Simulation summary

Crystal & Symmetry & Case & Method & Remark & Result \\
\hline
H_i in low-density a-InGaZnO$_4$ (ρ = 5.24 g/cm³) & - & sample-averaged & HISS & a learned potential made the glass; not checked against measurements & E$_{CBM}$ − ε(+1/-1) for the lowest-energy site at each q (hydride only at q = -1) -0.34 eV \\
w-aluminum nitride & - & C interstitial (C$_\text{i}$), μ$_{tot}$(q = -1) = 1 μB, μ$_{tot}$(q = -2) = 0 μB, q = -2 in a metastable atomic configuration & DFT (r2SCAN) & - & generalized coordinate change ΔQ, charge states -1/-2 2.07 amu^½ Å; maximum atomic displacement between charge states -1 and -2 0.26 Å \\
wurtzite polymorph of GaN & - & (0001) thin film, in-plane biaxial strain +2%, homogeneous ferroelectric switching along the path through the planar h-BN-like configuration & DFT-PBEsol & - & P$_{sp}$ (half the switching charge along c) 126.3 μC cm⁻² \\
zinc-blende gallium antimonide & - & C atom occupying a Ga lattice site (CGa) & r²SCAN+rVV10 & - & Bader charge on C for defect charge state q = 0 -1.00 e; Bader charge on C for defect charge state q = -1 -0.95 e \\
copper & Fm$\bar{3}$m & step along [1-12] on the (110) surface, stepped (13 11 $\bar{1}$) face without reconstruction, monolayer steps, 12.4 Å terrace width, 8-coordinate Cu atom counting bonds up to 3.03 Å & DFT-PBEsol & - & outward relaxation perpendicular to the vicinal surface relative to the bulk-terminated position -0.02 Å; mean bond-length relaxation (d − d$_{bulk}$)/d$_{bulk}$ -1.1 %; occupied d-band center relative to the Fermi level -2.47 eV \\
Ru2Al3 & I4/mmm & W on Al's site, the 4e Al site & DFT (r2SCAN) & not checked against measurements & defect formation energy relative to the lowest-energy W site at the Ru-rich limit where a native defect becomes spontaneous 0.62 eV; defect formation energy relative to the lowest-energy W site at the Al-rich limit where a native defect becomes spontaneous 0.62 eV; ΔE$_f$ relative to the most stable W site (midpoint chemical potentials) 0.62 eV \\
Hf-doped anatase TiO$_2$ (1 Hf replacing Ti per 16 f.u.) & - & P$\bar{4}$m2 symmetry, under stress-free conditions & r²SCAN+rVV10 & not checked against measurements & smallest unit-cell parameter 3.788 Å; intermediate lattice parameter 3.788 Å; length of the longest cell axis 9.601 Å; V$_{cell}$/Z 34.44 Å^3; largest deviation of an atom from its ideal position 0.10 Å \\
perovskite-type LaAlO$_3$ & - & (111) film, -2% epitaxial strain, C2/m structure, pseudocubic cell with a ≤ b ≤ c & r²SCAN+rVV10 & this method missed its lab check; its symmetry isn't settled; r2SCAN+rVV10 missed a lab check of how strain shifts anatase's soft mode & ω$_{soft}$ (E ∥ a) 180 cm⁻¹; soft-mode frequency (E ∥ b) 180 cm⁻¹; soft TO mode frequency for E ∥ c 180 cm⁻¹; ratio of the soft-mode dielectric strength to the ionic permittivity along a 0.40; proportion of the ionic dielectric response along b arising from the soft phonon 0.24; fractional soft-mode contribution to ε$_{ion}$ along c 0.22 \\
α-cristobalite SiO2(101) with 4.9 single silanols per nm² & - & C atom (in C9H23HfN2O; bonded to 3 H and C; one of 4 alike) of the adsorbed product of the step O-Hf(NEtMe)3* + iPrOH → O-Hf(NEtMe)2(OiPr)* + HNEtMe (earlier: Hf(NEtMe)4 binds at O-H and loses NEtMe as HNEtMe), coverage 0.61 per nm² & HSE06 ΔSCF on r²SCAN+rVV10 geometries & its lab check passed, but had no case like this; the product may have lower forms & BE(C 1s) relative to E$_{vac}$ of the surface prior to adsorption (single-line experimental calibration) 289.91 eV \\
the gas-phase protolysis Al(CH3CH(CH3)O)(CH3)2 + HCOOH → Al(HCOO)(CH3)2 + CH3CH(CH3)OH & - & - & r²SCAN-D4//ωB97X-D3(BJ) & - & molar reaction enthalpy Δ$_r$H at T = 298 K -68.6 kJ/mol \\
Si(100)-(2×1), with one H on each dimer atom & - & reaction Si-H* + SiH2I2 → Si-SiH2I* + HI, 1.18 nm² cell, gas at 10 Pa & transition-state theory on r²SCAN+rVV10 & this method missed its lab check on sticking probabilities; an upper limit; other bonds change too; the saddle may be that of another motion; with estimated vibrations & log10 of the net rate per site in s⁻¹ at 150 °C, ignoring competing reactions -15.4; log10 of the net rate per site in s⁻¹ at 250 °C, ignoring competing reactions -12.5; log10 of the net rate per site in s⁻¹ at 350 °C, ignoring competing reactions -10.5; log10 of the net rate per site in s⁻¹ at 450 °C, ignoring competing reactions -9.0 \\
GaN(0001) with an overlayer of Al$_2$O$_3$ & - & O atom (bonded to 3 Al at 1.72 to 1.89 Å; 3.7 Å from the defect's centre; 2.9 Å into the amorphous Al2O3 from the interface at the Ga face (0001) of GaN) at an O vacancy (charge 0; 2.7 Å into the amorphous Al2O3 from the interface at the Ga face (0001) of GaN) in a stack & HSE06 ΔSCF & atoms' shifts narrowly missed their lab check; one small model of the interface; the glass has partly ordered & O 1s XPS peak shift toward higher binding energy from the average position inside the amorphous Al$_2$O$_3$ before the defect is introduced -0.68 eV \\
polar o-phase (Pca21) HfO$_2$(001) capacitor with VO$_2$-terminated SrVO$_3$(001) top and bottom electrodes shorted together & - & 8 cation planes thick, cubic perovskite SrVO3 strained to fit the film, abrupt single-domain model, polarization counted from cubic fluorite & RPBE on r²SCAN+rVV10 geometries & not checked against measurements; the electrode is strained by up to 7.2%; an electrode reconstructed; sensitive to spin & out-of-plane internal field E$_{int}$ in the film (positive if parallel to the polarization) 3.3 MV/cm \\
amorphous In-Zn-O with In:Zn = 2:1 & - & H atom (of a hydroxyl; nearest O at 0.980 and 1.87 Å; its O has Zn at 2.08 Å (which has 5 O), In at 2.24 Å (5 O), Zn at 2.26 Å (5 O)) at interstitial H (charge -1; as a hydroxyl; nearest metals Zn at 2.5 Å, Zn at 2.6 Å, In at 2.6 Å, In at 2.6 Å and In at 2.8 Å) & LAK on r²SCAN geometries & such values missed their lab check, which had only other elements; a learned potential made the glass; it may ionize in a larger cell; metals trap two of the electrons, and in HSE06 such forms are almost never as stable as charge +1; includes a lasting rearrangement of the glass & ²H C_Q 0.247 MHz; EFG asymmetry parameter η 0.05 \\
rutile GeO2 & P42/mnm & Ru migration by the interstitial mechanism, path: the lowest for long-range travel along one line, charge +2 & hybrid DFT (HSE06) & not checked against measurements & migration energy barrier 2.76 eV \\
a 5-atom Ru cluster on β-Si3N4(10-10) with 4.5 NH2 and 4.5 NH per nm² & - & unreacted with the surface & DFT-PBEsol & the same calculation in r2SCAN+rVV10 missed its lab check; may include a change of the surface itself; an atom lies within the surface; a lower flat form between the capping groups may have been missed; rests on an intact structure that is metastable against reacting with the surface; the flat form isn't level & energy of the heaped or upright form less the flat-lying form -4.26 eV \\
gas-phase dissociation CF2=CH⁻ → CF2C⁻ + H & - & parent molecule: 2,2-difluorovinyl radical & ωB97M-V//ωB97X-D3(BJ) & not checked against measurements & dissociation energy D_0 3.99 eV \\
HCl adsorbed on fluorinated bixbyite In2O3(111), with 10.1 F per nm² & - & coverage 0.56 per nm², intact & HSE06-D3//r²SCAN+rVV10 & not checked against measurements; one of several forms of this termination; at best metastable, as a reacted form is lower in r2SCAN+rVV10 & adsorption energy (negative if bound) -0.41 eV \\
initially bare cubic TaN(100), after replacing 1.3 N per nm² by O & - & reaction N(surface) + 1/2 O2(g) → O(surface) + 1/2 N2(g), 0.77 nm² cell & r²SCAN+rVV10 & not checked against measurements; a rebuilt layer, which a real surface needn't reach; r2SCAN+rVV10's magnetism here may be an artefact; the starting surface has a lower form & integral reaction energy at this coverage, averaged from zero coverage -2.82 eV \\
m-hafnium dioxide & - & native Hf interstitial (Hf$_\text{i}$), most stable geometry for each charge state & hybrid DFT (HSE06) & the supercell may bias an open shell's anisotropy; not checked against measurements & ΔE$_{form}$ at ε$_{vol}$ = -1.5% (hydrostatic), q = +3, E$_F$ at VBM 342 meV; ΔE$_{form}$ at ε$_{vol}$ = +1.5% (hydrostatic), q = +3, E$_F$ at VBM -396 meV; formation energy at -2% (001) biaxial strain relative to the unstrained crystal, charge state +3, Fermi level at the valence band maximum 301 meV; formation energy at +2% (001) biaxial strain relative to the unstrained crystal, charge state +3, Fermi level at the valence band maximum -491 meV; change in defect formation energy at -1% strain under uniaxial stress along [100], charge state +3, Fermi level at the VBM 28 meV; change in defect formation energy at +1% strain under uniaxial stress along [100], charge state +3, Fermi level at the VBM -40 meV \\
initially clean NiAl(110) after adsorption of 4.3 S atoms per nm² & - & reaction 1/2 S2(g) → S(surface), 0.92 nm² supercell & r²SCAN+rVV10 & this method missed its lab check & integral reaction energy at this coverage, averaged from zero coverage -2.62 eV; mean energy change of the reaction on going from 1.1 nm⁻² to this coverage -2.60 eV \\
lone W adatom on a double pseudomorphic Mo layer supported on W(110) & - & - & RPBE & the same calculation in r2SCAN+rVV10 missed its lab check on metal adatoms; the added element's arrangement is assumed & adsorption energy relative to the free atom (negative = bound) -6.059 eV \\
the aqueous cleavage of the B-O bond of B(OH)2-OB(OH)2 (a cluster model of B2O3) by HF with H3O⁺ & - & 3 further explicit waters, etchant at 1 mol/L, its parts already together, associative path & r²SCAN-D4/SMD//B3LYP-D4 & this method missed its lab check & Gibbs free energy of the reactant complex relative to the separated reactants at 25 °C 26.9 kJ/mol; ΔG‡(TS1) relative to separated reactants (B–F formation + 3 H transfers, 25 °C) 45.1 kJ/mol; free-energy difference at 25 °C (first intermediate, an adduct, minus separated reactants) 11.3 kJ/mol; ΔG of the second intermediate vs. separated reactants (adduct, 25 °C) 18.3 kJ/mol; ΔG(TS3, B–O cleavage) vs. separated reactants at 25 °C 30.4 kJ/mol; relative free energy of the product complex (PC) at 25 °C, with the sum of the isolated reactants set to zero 11.8 kJ/mol \\
regular Si-O bond near the interface of nitrided SiO2 on 4H-SiC(11-20) & - & 0.7 Å into the amorphous SiO2 from interface 1, total charge 0, reaction: Si-O + H2 → Si-H + H-O & hybrid DFT (HSE06) & one path at one site in one model; not checked against measurements & forward activation energy 2.41 eV; activation energy of the reverse reaction 0.60 eV; ΔE$_{rxn}$ 1.81 eV \\